Computed values

gas-phase reaction Ta(SiH3)Cl4 → Ta(SiH3)Cl3 + Cl by ωB97M(2)//PBE0-D3(BJ) -> bond strength as the dissociation enthalpy at T = 298 K 378.1 kJ mol⁻¹